Simulation summary

Task: estimate the r²SCAN on r²SCAN+rVV10 geometries result for a free-standing ZrO₂ slab (parent phase: polar orthorhombic Pca21, orientation: (001), cation layers: 6) (polar axis c, with 2 H2O taken up on each face and 1 × (H⁺ taken off on the positive face and H⁺ added on the negative face) per 27 Å² cell) (remark: not checked against measurements; rough, as the bare film leaves this phase).
Answer: ΔE_ads per cell for H₂O on the clean film (negative for exothermic adsorption) -6.067 eV

Task: estimate the one-shot HSE06 on r²SCAN+rVV10 orbitals and geometries result for a free-standing HfO₂ slab (parent phase: polar orthorhombic Pca21, orientation: (111), cation layers: 5) (polar axis c, with 3 H2O taken up on each face per 45 Å² cell) (remark: the same calculation in r2SCAN+rVV10 missed its lab check; includes the effect of the field from its faces' net charge).
Answer: reaction energy per H₂O taken up by the bare film (negative if exothermic) -1.157 eV

Q: What does r²SCAN on r²SCAN+rVV10 geometries give for a free-standing (011) film of 8 cation layers cut from polar orthorhombic (Pca21) Hf0.5Zr0.5O2 (polar axis c, Hf and Zr in alternate planes, with 1 HF taken up on each face per 37 Å² cell) (remark: not checked against measurements; includes the effect of the field from its faces' net charge; it may have no barrier to the lower form; rough, as the bare film leaves this phase; only metastable)?
A: The reaction energy per HF taken up by the bare film (negative if exothermic) is -1.661 eV.